First-principles data

With GGA-PBEsol, we obtain for LiS in Fm-3m, no. 225 a density of states within about 0.2 eV of the Fermi level of 0.873 states/eV per atom, a mean Fermi velocity of 4.572 10⁵ m/s and an energy relative to the P63/mmc structure of 416.7 meV/atom.
With HSE, we obtain for Sc3CoGa3Ge2 in P-62m, no. 189 (+0.75% uniaxial strain along [1-100]) a calculated band gap of 0.00 eV.
Calculations on ordered Ba0.25Sr0.75S in P4/mmm, no. 123 with GGA-PBEsol yield a lattice constant a of 4.301 Å, a lattice constant c of 12.13 Å, a density of 3.911 g/cm³ and a mean distance to the nearest neighbour of 2.982 Å.
Calculations on Cu2GeS3 in Imm2, no. 44 (+1.5% biaxial strain in the (001) plane, other dimensions held) with GGA-PBEsol yield a density of states within about 0.2 eV of the Fermi level of 0.119 states/eV per atom, an energy relative to the unstrained cell of 4.249 meV/atom and a mean in-plane stress, positive in tension of 2.585 GPa.
Calculations on ordered Cd0.75Zn0.25Te in R3m, no. 160 with AM05 yield a mean electron effective mass of 0.07 electron masses.
Calculations on TiAlO3 in R3m with GGA-PBEsol yield a lowest optical phonon at the zone centre (negative if imaginary) of -138.5 cm⁻¹, an onset of strong absorption (10 per μm) of 0.269 eV, a reflectance at 589 nm of 13.12 %, a refractive index at 589 nm of 2.027, an extinction coefficient at 589 nm of 0.413 and a refractive index at 193 nm of 1.824.
With HSE, we obtain for ordered Cu2Zn0.5Cd0.5SnS4 in C2, no. 5 (+2% biaxial strain in the (001) plane) a calculated smallest direct gap of 1.281 eV, an energy relative to the unstrained cell of 6.217 meV/atom and a mean in-plane stress, positive in tension of 2.393 GPa.
Calculations on ordered Zr0.25Ti0.75O2 in Pm, no. 6 with DD-RSH-CAM yield a calculated smallest direct gap of 5.301 eV.
Calculations on Ru2NiGe2 in I4mm, no. 107 with r²SCAN (remark: doubtful: the average over energy may be far from the value at the Fermi level itself, and can even change the other way) yield a density of states within about 0.2 eV of the Fermi level of 0.846 states/eV per atom.
With GGA-PBEsol, we obtain for ZrGa2-type TiAl2 a density of states within about 0.2 eV of the Fermi level of 0.444 states/eV per atom.
With r²SCAN, we obtain for ordered Ta0.8Nb0.2Mo in P4/mmm, no. 123 a lattice constant a of 3.221 Å, a lattice constant c of 16.08 Å, a density of 12.90 g/cm³ and a mean distance to the nearest neighbour of 2.787 Å.
With GLLB-SC, we obtain for SrPbH2O2ClBr in P3m1, no. 156 a hole mass (harmonic mean over directions) of 2.116 m_e.
With mTASK, we obtain for Pb4CdTe5 in I4/mmm (+2% biaxial strain in the (001) plane) a calculated band gap of 0.92 eV.
Calculations on Ba4CrCuF12 in C2/m, no. 12 with r²SCAN yield a volume of 15.6 Å³ per atom.
Measurements on Sr2IrO4 (I41/acd) find an ordered moment of 0.3 μB (for Ir). With HSE, we obtain for Sr2IrO4 in P4/mmm a largest spin moment on one atom of 1.764 μB.
With r²SCAN+rVV10, we obtain for C4Cl3CoO4Si in R3 (+0.75% uniaxial strain along [11-20]) a volume of 18.4 Å³ per atom.
Calculations on Mg2LaBiO6 in R3 (R3 order with 100% unlike pairs) with GGA-PBEsol yield a volume of 12.6 Å³ per atom.
With r²SCAN, we obtain for Na2AlBO4 in I-4 a mean electron effective mass of 0.47 electron masses.
Calculations on PtNb2S4Se2 in C2/m, no. 12 (-1.2% biaxial strain in the (010) plane) with rVV10 yield a volume of 20.5 Å³ per atom.
Calculations on Sc2GeO5 in C2/c, no. 15 (+1% uniaxial strain along [010]) with r²SCAN yield a calculated smallest direct gap of 4.932 eV.
Calculations on InAsF6 in R-3, no. 148 with r²SCAN yield a hole mass (harmonic mean over directions) of 4.166 m_e.
Calculations on BaZn2Si in R3m with HSE yield a density of states within about 0.2 eV of the Fermi level of 0.328 states/eV per atom, a mean Fermi velocity of 4.274 10⁵ m/s, a shear modulus (Hill average) of 27.52 GPa, a Young's modulus (Hill average) of 67.28 GPa, an elastic constant C11 of 85.91 GPa and an elastic constant C12 of 26.31 GPa.
With LAK, we obtain for AuCuFe2O4 in P-6m2, no. 187 a net magnetic moment of 1.25 μB per atom.
With HSE, we obtain for Al2In2NPAs2 in Aem2, no. 39 a calculated band gap of 0.57 eV.